orthorhombic Zr2MnVPt4 intermetallic (Cmmm)
functional: PBEsol
remark: doubtful
bulk modulus: 189 GPa

Rb$_2$CaMgBi$_2$ (P$\bar{4}$m2)
functional: SOGGA
bulk modulus: 19 GPa

YInW$_2$O$_8$ (P$\bar{3}$m1)
functional: PET-OMat-S (machine-learned potential)
bulk modulus: 28 GPa

ZnY2ScN (P4/mmm)
functional: PBEsol
bulk modulus: 95 GPa

TiTa2C2 (Immm)
functional: HSE06
bulk modulus: 239 GPa

gallium orthotantalate (GaTaO$_4$) (C2/m)
functional: PBEsol
bulk modulus: 189 GPa

LaNi2B2 (C2/c)
functional: MACE-MPA-0 (machine-learned potential)
bulk modulus: 116 GPa

Cd$_2$B (P$\bar{3}$m1)
functional: HSE06
bulk modulus: 85 GPa

Zn$_3$PI$_3$ (Pm)
functional: PET-MAD-S 1.6+D3(BJ) (machine-learned potential)
bulk modulus: 31 GPa

Rb$_4$Pd$_2$Se$_3$S (Cm)
functional: HSE06
bulk modulus: 30 GPa

In$_3$PAs$_2$ (Imm2)
functional: PBEsol
bulk modulus: 59 GPa

La$_2$Rh$_2$Sb (Immm)
functional: PBEsol
bulk modulus: 104 GPa

InAl$_2$Ga$_3$N$_6$ (P1)
functional: PBEsol
bulk modulus: 183 GPa

Zr$_2$NbMo$_5$ (C2/m)
functional: PBEsol
bulk modulus: 205 GPa

La4O4BrClI2 (I4mm)
functional: PBEsol
remark: doubtful: it relaxed to a cell whose proportions differ from the given one's by over 8%
bulk modulus: 35 GPa

V$_4$SiC$_2$P (P$\bar{6}$m2)
functional: PET-OMAD-S (machine-learned potential)
bulk modulus: 212 GPa